Calculations on the Si-O pair (Si(Zr)–Oᵢ) in monoclinic ZrO₂ [P2₁/c] (charge -1, spin 1/2, about C1 symmetry, nucleus: Zr with 8 O at 2.07 to 2.40 Å, 2.26 Å from the atom with the most spin) with HSE06 (remark: this charge is never the stable one; the isotropic part is numerically unsure by about 3 MHz; the isotropic part lacks core polarization) yield an isotropic hyperfine parameter a for zirconium-91 of 11.7 MHz.